Q: What does r2SCAN give for ordered W0.25Mo0.75S2 (space group #187)?
A: The harmonic average of the effective mass of holes over crystal directions is 0.690 m_0.